A (010) slab of ZnHgBe₂S₄ in Cm (film thickness 9.2 Å) was studied in r2SCAN-L, where its electron affinity equals 3.6 eV. A (010) slab of CdTe in Pbca (film thickness 4.6 Å) was studied in HSE06, where its electron affinity equals 3.2 eV. In experiments on CdTe (zinc blende, F-43m), the electron affinity is 4.28 eV (300 K). The (11-20) surface of CaZnAsH in R-3m (10.2 Å film) was studied in mBEEF, where its electron affinity equals 2.9 eV. Within HISS, a (100) slab of Zn₂Cd₃S₅ in C2 (film thickness 4.5 Å) is found to have an electron affinity of 3.7 eV. Within LDA, a film with its surfaces parallel to the (112̄0) planes of CuKCl₂ (thickness t ≈ 10 Å (ordered-cell indices), Rb substitution at the outermost K sites) is found to have an electron affinity of 2.4 eV. Within HSEsol, a (100) slab of MgSO₄ in I4̄ (film thickness 5.2 Å) is found to have an electron affinity of 2.2 eV. The (100) surface of SrZnAsF in P4/nmm (4.1 Å film) was studied in PBEsol, where its electron affinity equals 3.2 eV. Within r2SCAN+rVV10, a (110) slab of Bi₂GaIn in I4̄2d (film thickness 6.9 Å) is found to have an electron affinity of 4.2 eV. A (100) slab of BaNa₂SiSe₄ in I4̄2m (film thickness 3.7 Å) was studied in HSE06, where its electron affinity equals 3.3 eV. A (100) slab of AgLi₂AsS₄ in I4̄2m (film thickness 8.3 Å) was studied in r2SCAN+rVV10, where its electron affinity equals 4.8 eV. Within HSE06, a (001) slab of MoNaF₆ in Fm3̄m (film thickness 12.6 Å) (remark: doubtful) is found to have an electron affinity of 5.7 eV. A (010) slab of Na₃Sr₂CaSb₂Bi in Amm2 (film thickness 20.9 Å) was studied in HSE06, where its electron affinity equals 2.0 eV. A (110) slab of Fr₅Br₂I₃ in C2/m (film thickness 15.2 Å) was studied in PBEsol, where its electron affinity equals 1.9 eV. A (112̄0) slab of BaLiP in P6₃/mmc (film thickness 9.0 Å) was studied in WC, where its electron affinity equals 2.1 eV. A (110) slab of ZnGeN₂ in I4̄2d (film thickness 4.8 Å) was studied in HSEsol, where its electron affinity equals 4.0 eV. Within r2SCAN, the (11-20) surface of Cd2Zn2S3Te in R3m (8.1 Å film) is found to have an electron affinity of 3.8 eV.